Computed values

DFT-r2SCAN predicts that Sm(OH)2F (space group P21/m) (remark: 4f levels left out) has an energy above hull of 0.0 meV/atom and a density of 5.50 g/cm³.